1. Hf$_2$GaN (R3m): SCAN N(E) within ~0.2 eV of E$_F$ 0.315 states/eV per atom, average Fermi velocity 5.665 10⁵ m/s
2. LaPt4Al3 (R-3m), +0.75% biaxial strain in the (11-20) plane: rev-vdW-DF2 N(E) within ~0.2 eV of E$_F$ 0.277 states/eV per atom
3. HfZrZnIn (P4mm): mBEEF N(E) within ~0.2 eV of E$_F$ 0.839 states/eV per atom, average Fermi velocity 3.103 10⁵ m/s
4. V$_3$Ag$_2$ (I4/mmm): r2SCAN meta-GGA N(E) within ~0.2 eV of E$_F$ 0.737 states/eV per atom